tetragonal RhCoLaSi2 in I-4m2, no. 119 | DFT (r2SCAN) | magnetization M 0.00 μB/atom
orthorhombic RbTa3O12Te2 in Pbcm, no. 57 | DFT (r2SCAN) | electron m* (∥ c) 0.64 m_0 | electron mass parallel to the b-axis 4.9 m_0 | electron effective mass along a 5.0 m_0
monoclinic SnGa3Pt2Ca2 in Cm, no. 8 | DFT (r2SCAN) | bandgap calculated with spin–orbit coupling (SOC) 0.00 eV
orthorhombic ordered Sn0.5Ge0.5S in Pmm2, no. 25 | DFT (r2SCAN) | interband imaginary permittivity ε″ at 0.5 eV 6.1 | interband imaginary permittivity ε″ at 0.75 eV 5.0 | interband imaginary permittivity ε″ at 1 eV 5.8 | interband imaginary permittivity ε″ at 1.25 eV 9.9 | interband imaginary permittivity ε″ at 1.5 eV 14 | interband imaginary permittivity ε″ at 2 eV 18